Computed values

clean Pt(111) surface, reaction HfCp2Cl2 → Hf(C5H5)2Cl* + Cl* (HfCp2Cl2 = dichlorobis(cyclopentadienyl)hafnium), 1.07 nm² supercell; r2SCAN+rVV10 (remark: its electronic state is in doubt; the saddle covers only part of the step; the saddle may be that of another motion); transition-state Bader charge of the reacting Pt atom -0.05 e; transition-state Bader charge of the reacting Hf atom 2.16 e; transition-state Bader charge of the reacting Cl atom -0.44 e
Si, Zn-vacancy complex (Zn_Si–v_Si), charge -2, spin 1, about C3v symmetry, nucleus: Si with 3 Si at 2.37 Å, with the most spin, mean of 3 alike; HSE; ∫(ρ↑ − ρ↓) dV over the atom's Voronoi cell 0.365 electrons; site-projected net spin of s character (PAW sphere) 0.053 electrons; p-orbital spin population in the atom's PAW sphere 0.112 electrons
the reaction Co(Me-amd)2* + H* → Co(Me-amd)* + HMe-amd* on Si-terminated CoSi2(111), HMe-amd: N,N'-dimethylacetamidine, Me-amd: N,N'-dimethylacetamidinate; harmonic transition-state theory on rev-vdW-DF2 (remark: this method missed its lab check on barriers); log10 of the forward rate coefficient in s⁻¹ per surface site at 200 °C, for unit coverages of the reactants 5.5; log10 of the forward rate coefficient in s⁻¹ per surface site at 300 °C, for unit coverages of the reactants 6.8; log10 of the forward rate coefficient in s⁻¹ per surface site at 400 °C, for unit coverages of the reactants 7.8; log10(k_rev/s⁻¹) at 300 °C, per site at unit coverages 0.6
WCl5 + SiH4 → W(SiH3)Cl4 + HCl (silylation, gas phase); PW6B95-D3(BJ)//ωB97X-D3(BJ) (remark: not checked against measurements; strong spin-orbit coupling is left out); enthalpy change of the reaction at 298 K 71.4 kJ/mol
GaAs (#216), ordered substitutional alloy with Sc occupying 1/8 of the Ga sites, neutral Ga7ScAs8 supercell, space group F-43m, uniaxial tension along [111], all other stress components relaxed; r²SCAN; transverse strain along [1-10] at 14.1% tensile strain -2.2 %; transverse strain along [1-10] at 15% tensile strain -2.3 %; transverse strain along [1-10] at 15.6% tensile strain -2.3 %; transverse strain along [1-10] at 16.2% tensile strain -2.3 %; transverse strain along [1-10] at 17.5% tensile strain -2.3 %
Cu2O(100) with 5.6 bridging OH per nm² (a model of copper's native oxide), reaction RuCpEt(CO)2 → C9H9O2Ru* + H* (by C-H scission; RuCpEt(CO)2 = dicarbonyl(cyclopentadienyl)(ethyl)ruthenium), 1.43 nm² cell, gas at 10 Pa; transition-state theory on r2SCAN+rVV10 (remark: this method missed its lab check on sticking probabilities; with estimated vibrations); log10 of the frequency factor for reaction of the adsorbed molecule in s⁻¹ at 250 °C 12.9; log10 of the rate constant from the adsorbed state in s⁻¹ at 250 °C -0.1
fcc Cu Σ11 (113)[1-10] symmetric tilt GB with Ta at the boundary, taking the place of copper atoms, 1.18 solute atoms per square nanometre; LAK + Landauer transport (remark: the same calculation in r2SCAN missed its lab check on pure metals' clean boundaries; may not be converged); RA_doped − RA_clean 0.286 fΩ m²; specific resistance 0.353 fΩ m²; mean electron reflection probability 28.5 %; area-normalised Landauer conductance, G/A 0.8089 ×10¹⁵ S/m²
amorphous phase of In-Ga-Zn-O with 1:3:2 cation stoichiometry, Ga atom (with a share of the trapped electrons; neighbours O at 1.87, 1.89 and 1.95 Å; nearest metal Zn at 2.57 Å; 1.38 Å from the defect) at an O vacancy (charge 0; the missing O was bonded to 1 In, 1 Ga and 2 Zn; nearest metals Ga at 1.4 Å, Zn at 1.4 Å, In at 2.5 Å, Zn at 2.7 Å and Zn at 3.4 Å); HSE06 ΔSCF on r2SCAN geometries (remark: not checked against measurements; a learned potential made the glass); Ga 2p XPS binding energy shift vs. the mean over Ga atoms in the defect-free film -0.66 eV
TaCl5 on NH2/NH-covered amorphous Si3N4 (4.3 and 4.3 per nm², respectively), undissociated, 0.86 molecules/nm²; r2SCAN+rVV10 (remark: one small patch, and a learned potential made the glass; the surface is metastable, as it has a lower form; a bond of the surface opens); shortest Ta-N bond length between adsorbate and surface 2.02 Å; closest H···Cl hydrogen-bonding contact, surface N-H as donor 2.17 Å; largest Δr(Ta–Cl) upon adsorption 0.160 Å
monoclinic ZrO2, Si–vacancy defect pair (Si_Zr–v_O), minimum-energy configuration at every charge state; r²SCAN (remark: not checked against measurements); algebraically smallest eigenvalue of Pij, the elastic dipole tensor, in the 0 charge state (positive if the crystal expands) 0.4 eV; second-largest principal component of the elastic dipole tensor for charge state 0 (positive if the defect expands the lattice) 2.4 eV; largest eigenvalue of the defect force-dipole tensor at charge 0 (positive when the defect expands the lattice) 6.6 eV
amorphous ternary oxide containing indium and zinc in a mole ratio of 5 to 1, In atom (with a share of the trapped electrons; neighbours O at 2.09, 2.24, 2.30, 2.35 and 2.61 Å; nearest metal In at 2.83 Å; 2.66 Å from the defect) at interstitial H (charge -1; as a hydroxyl; nearest metals In at 2.4 Å, In at 2.7 Å, In at 2.7 Å, In at 2.7 Å and In at 2.8 Å); r2SCAN ΔSCF (remark: not checked against measurements; a learned potential made the glass; it may ionize in a larger cell; metals trap two of the electrons, and in HSE06 such forms are almost never as stable as charge +1; without the cell's charged background, about 0.2 eV higher per unit of positive charge); In 3d XPS binding energy shift vs. the mean over In atoms in the defect-free film -0.43 eV
(001)-oriented tetragonal SrTiO3 with a clean SrO-terminated surface, etch step CF4(g) → CF3 (on 1 O and 1 Sr) + F (on 4 Sr and 1 Ti) (CF4 breaking its C-F bond), 1.21 nm² surface cell; RPBE//r2SCAN+rVV10 (remark: not checked against measurements); forward activation barrier starting from the adsorbed reactant 1.79 eV; ΔETS (relative to the separated reactants) 1.88 eV; reverse reaction barrier 4.81 eV; overall activation barrier (maximum energy increase from any state to a subsequent one) 1.88 eV
ordered Hf0.5Zr0.5O2 (#7), missing Zr atom, polar orthorhombic phase, Hf and Zr in alternate (001) planes, charge -1, spin 1/2, about C1 symmetry, nucleus: Hf with 7 O at 2.02 to 2.24 Å, 4.57 Å from the atom with the most spin; PBEsol on HSE06 geometries (remark: the state is in doubt; the isotropic part lacks core polarization); A_iso(¹⁷⁷Hf) 1.14 MHz; axial part (A∥ − A_iso)/2 of the ¹⁷⁷Hf hyperfine tensor 0.84 MHz
fluorinated anatase TiO2(101), with 10.3 F per nm², reaction Ti(CH3)2* + F* + CH4(g) → Ti(CH3)3* + HF(g) at a top Ti atom (originally bonded to 4 O and 2 F), 1.16 nm² surface cell; r2SCAN+rVV10 (remark: not checked against measurements; a state may be metastable); ligand uptake energy (negative = exothermic) 3.86 eV
a-SiO2 surface covered with fluorine at 4.1 atoms/nm², Mo(CO)6 adsorbed, 1.45 nm² supercell; transition-state theory on rev-vdW-DF2//r2SCAN+rVV10 (remark: not checked against measurements; one patch of a glass that a learned potential made; the slab has a lower form); lg(k_des/s⁻¹), molecular desorption, T = 150 °C 12.5
monoclinic HfO2, Al replacing Hf, total magnetic moment 1 μB for q = 0 and 0 μB for q = -1; HSE (remark: the same atoms are lower as another defect; the host also self-traps holes; such energies were too low in their lab check); E_abs for hole photoemission to the valence band from q = 0 (vertical) 2.28 eV
substitutional defect Ru_Pt in an unsupported 1T-PtSe2 sheet one monolayer thick; HSE (remark: such values missed their lab check); (+/0) defect level above the top of the valence band -0.10 eV; (+/0) defect level below the bottom of the conduction band 2.08 eV; vacuum-referenced (+1/0) charge transition level -6.24 eV; (0/-) defect level above the top of the valence band 0.96 eV; (0/-) defect level below the bottom of the conduction band 1.02 eV; vacuum-referenced (0/-1) charge transition level -5.17 eV
hexagonal La2O3 (#164), N–vacancy defect pair (N_O–v_O), minimum-energy configuration at every charge state; HSE (remark: not checked against measurements); formation energy change ΔE_form at the VBM for defect charge -1 and a -1.5% hydrostatic change in cell volume 111 meV; formation energy change ΔE_form at the VBM for defect charge -1 and a +1.5% hydrostatic change in cell volume -119 meV; strain-induced shift in formation energy under -2% in-plane biaxial strain on (001), q = -1, EF = E_VBM 199 meV; strain-induced shift in formation energy under +2% in-plane biaxial strain on (001), q = -1, EF = E_VBM -323 meV; change in defect formation energy at -1% strain under uniaxial stress along [100] for charge state -1, most favorable orientation, Fermi level at the VBM -12 meV; change in defect formation energy at +1% strain under uniaxial stress along [100] for charge state -1, most favorable orientation, Fermi level at the VBM -35 meV
AlSb, interstitial Ru atom; DD-RSH-CAM (remark: a lower state may be missing; spin-orbit coupling matters here, and is left out; less sure for a partly filled d or f shell; this method missed its lab check); (+/0) defect level above the top of the valence band 0.13 eV; (+/0) defect level below the bottom of the conduction band 1.66 eV
the gas-phase reaction SeMe(OtBu) → SeMe + OtBu; PBE0-D3(BJ) (remark: not checked against measurements); bond dissociation enthalpy, ΔH_298 214.7 kJ/mol; entropy of reaction at 298 K and 1 bar 169 J/(mol K)
the gas-phase ion-pair formation e⁻ + NbBr4 → NbBr3⁺ + Br⁻ + e⁻; ωB97M-V//ωB97X-D3(BJ) (remark: not checked against measurements); thermochemical threshold at 0 K 8.00 eV
ligand redistribution MoOCl4(g) + AlH3(g) → MoH(O)Cl3(g) + AlH2Cl(g); transition-state theory with Eckart tunneling on CCSD(T)//ωB97X-D3(BJ) (ωB97X-V for some structures) (remark: not checked against measurements; in ωB97M-V at 300 °C it's limited by collisions, so only an upper bound; overstated, as the saddle lies below the reactants; its basis overbinds saddles with such heavy atoms, so the barrier is probably too low); log10 rate constant (cm3 molecule-1 s-1, 100 °C, high-P limit) -9.4; log10 rate constant (cm3 molecule-1 s-1, 200 °C, high-P limit) -9.3; log10 rate constant (cm3 molecule-1 s-1, 300 °C, high-P limit) -9.3; log10 rate constant (cm3 molecule-1 s-1, 400 °C, high-P limit) -9.2
wurtzite GaN with In on 16.7% of the cation sites, stress-free, one quasi-random Ga40In8N48 cell; DFT-LDA (remark: not checked against measurements); lattice constant a 3.211 Å; lattice constant c 5.225 Å
Pca21-phase ZrO2 in which Ge fills adjacent cation planes normal to a in turn, on 12.5% of the cation sites, no external stress, supercell composition Zr28Ge4O64; r2SCAN+rVV10; effective coordination of Ge atoms 5.1; average bond length of Ge 1.878 Å; effective coordination of Zr atoms 6.6; average bond length of Zr 2.140 Å; effective coordination of O atoms 3.1; average bond length of O 2.092 Å
Si4O5N2 layer on the (001) surface of silicon, O atom (bonded to 2 Si at 1.62 to 1.64 Å with an angle of 123°; 0.4 Å from the defect's centre; 1.4 Å into the amorphous Si4O5N2 from the interface) at an N vacancy (charge 0; spin moment 1 μB; 1.0 Å into the amorphous Si4O5N2 from the interface) in a stack; r2SCAN ΔSCF on HSE06 geometries (remark: atoms' shifts narrowly missed their lab check; one small model of the interface; the mean of any spin-split line; atoms move off their sites); O 1s core-level shift (CLS) referenced to the same atom in the defect-free cell 0.85 eV
gas-phase reaction SiH2(NEt2)2 + HF → SiH2F(NEt2) + HNEt2; ωB97M-V//PBE0-D3(BJ) (remark: not checked against measurements); reaction enthalpy ΔHr at T = 298 K -87.8 kJ/mol; ΔGr at 298 K and 1 bar -100 kJ/mol; ΔGr at 500 K and 1 bar -109 kJ/mol; ΔGr at 700 K and 1 bar -118 kJ/mol
NiSi (Pnma), (101) surface, outer planes as cut: Si/Si/Ni2/Ni at depths of 0.0/0.6/0.8/2.2 Å, axes: 5.2 × 3.4 × 5.6 Å; rev-vdW-DF2 (remark: not checked against measurements); work function φ 5.12 eV [experiment: NiSi (Pnma): work function = 4.84 eV (approximate value)]
wurtzite Al0.67Sc0.33N with B on 8.33% of the cation sites, (0001) film at 0% biaxial strain, one quasi-random Al28Sc16B4N48 cell, single domain; r²SCAN (remark: the same calculation in r2SCAN+rVV10 missed its lab check); effective d33 of a film clamped by its substrate, along the film normal 10.39 pm/V
gaseous AuBr3, name: gold tribromide; B2GP-PLYP-D3(BJ)//ωB97X-D3(BJ) (remark: not checked against measurements); vertical ionisation energy (VIE) 10.07 eV; adiabatic ionization energy (AIE) including structural rearrangement of the cation 9.22 eV; EA_vert 3.98 eV; adiabatic electron affinity (AEA) 4.31 eV; E(neutral) − E(anion) at the anion's equilibrium geometry 4.51 eV
breakdown of Rh(CH2CHCH2)2(CH2CHCH) already adsorbed on rhodium (211) into Rh(CH2CHCH2)2* and CH2CHCH*; rev-vdW-DF2 (remark: this method puts whole depositions too far uphill); reaction energy with each species adsorbed separately -0.47 eV
Os (#194), Zn_Os at the (0001) I2 stacking fault; PBEsol on r2SCAN geometries (remark: not checked against measurements; the reference site may not be converged); segregation energy at the site closest to the fault plane (negative = bound) -0.539 eV
gaseous TiF4(NMe3), name: tetrafluoro(trimethylamine)titanium; binary-encounter-Bethe (BEB) theory on Hartree-Fock orbitals with an ωB97M-V threshold (remark: not checked against measurements; Hartree-Fock's electronic state may differ from DFT's); Maxwell-averaged electron ionisation rate coefficient ⟨σv⟩ at Te = 2 eV 9.2e-17 m³/s; Maxwell-averaged electron ionisation rate coefficient ⟨σv⟩ at Te = 3 eV 1.1e-15 m³/s; Maxwell-averaged electron ionisation rate coefficient ⟨σv⟩ at Te = 5 eV 1e-14 m³/s; Maxwell-averaged electron ionisation rate coefficient ⟨σv⟩ at Te = 10 eV 7.3e-14 m³/s